We ran vdW-DF2 on Fe5Nb4Sc (P4/mmm, #123) (ε_[100] = +2.4%, uniaxial) and found that its net magnetic moment μ is 0.3 μB/atom.
We ran HISS on CuRuO3 (R-3, #148) (using the FeCuO3 cell parameters) (remark: doubtful: a missing or small moment may come from starting with too little spin, or none) and found that its theoretical bandgap is 0.0 eV.
We ran PBEsol+D3 on carbon dioxide-III (at a pressure of 6 GPa) and found that its orientationally averaged effective hole mass (harmonic average) is 1.984 m0.
When Rb2KCs3O6 (Imm2, #44) (-1.2% (001) biaxial strain) is calculated with N12, the orientationally averaged effective hole mass (harmonic average) is 2.292 m0.
When AlNdSi2 (P-3m1, #164) (+2.4% (0001) biaxial strain, out-of-plane dimension fixed) is calculated with HISS, the density of states N(E) averaged over approximately EF ± 0.2 eV is 0.253 states/eV per atom, the spin polarisation of the electronic states near the Fermi level is 5.41 %, the largest local spin magnetic moment μ_spin is 3.049 Bohr magnetons, the strain energy per atom is 14.26 meV/atom and the average in-plane stress (tensile positive) is 4.466 GPa.
We ran MN15-L on Mg2Ge2P3As (C2, #5) and found that its theoretical smallest valence-to-conduction band gap at the same k-point is 1.681 eV.
When AlCdSbSe (R3m, #160) is calculated with r²SCAN, the lowest zone-center optical phonon frequency (negative if imaginary) is 44.67 cm^-1.
We ran MS0 on WGe2 (I4/mmm) (+3.6% biaxial strain in the (001) plane) and found that its atomic volume is 16 Å³/atom.